First-principles data

1. 4H-silicon carbide, substitutional Os impurity at the Si site (OsSi), 4H polytype, charge -1, spin 1/2, on the hexagonal site of Si, about Cs symmetry, nucleus: Si with 4 C at 1.87 to 1.90 Å, 3.09 Å from the atom with the most spin: PBEsol on HSE06 geometries (remark: the isotropic part lacks core polarization) isotropic ²⁹Si hyperfine coupling a -20.5 MHz, axial ²⁹Si hyperfine coupling b (A∥ = a + 2b) -1.24 MHz
2. diamond cubic silicon (Fd3̄m, No. 227), Au–Sn complex (AuSi–SnSi), charge 0, spin 1/2, about Cs symmetry, nucleus: Si with 3 Si at 2.32 to 2.36 Å and 1 Au at 2.36 Å, 4.13 Å from the atom with the most spin: hybrid DFT (HSE06) (remark: rough, as it's sensitive to the k-mesh; the isotropic part lacks core polarization) isotropic ²⁹Si hyperfine coupling a 28.3 MHz, axial ²⁹Si hyperfine coupling b (A∥ = a + 2b) 2.80 MHz
3. β-Si3N4 (P63/m), B on Si's site next to Mg on Si's site, charge 0, spin 1/2, about C1 symmetry, nucleus: Si with 4 N at 1.70 to 1.92 Å, 2.72 Å from the atom with the most spin: r2SCAN on HSE06 geometries (remark: the isotropic part lacks core polarization) isotropic ²⁹Si hyperfine coupling a -44.7 MHz, axial ²⁹Si hyperfine coupling b (A∥ = a + 2b) -4.17 MHz
4. α-quartz silicon dioxide, C–K complex (C(O)–Kᵢ), charge +1, spin 1, about C1 symmetry, nucleus: Si with 4 O at 1.61 to 1.62 Å, 4.32 Å from the atom with the most spin: r2SCAN on HSE06 geometries (remark: the isotropic part lacks core polarization) isotropic ²⁹Si hyperfine coupling a -4.27 MHz, axial ²⁹Si hyperfine coupling b (A∥ = a + 2b) -0.47 MHz